Computed values

According to r²SCAN+U+rVV10, PaVCl6 (C2/m) has an in-plane me* of 2.2 m_e, an electron DOS mass mde of 8.5 m_e, a CB effective density of states at 300 K of 6.2e+20 cm⁻³, a spacing of the two lowest conduction bands in the spin channel of the CBM of 0.08 eV, an E_CBM(opposite spin) − E_CBM of 0.45 eV and a mh* (DOS) of 23 m_e. At the DFT-r2SCAN level, CaIrGaAl₃ (Pmma) shows an unsigned quadrupole coupling constant (QCC) of Ga of 7.14 MHz and a position of the highest-frequency peak in the gallium NQR spectrum of 3.74 MHz.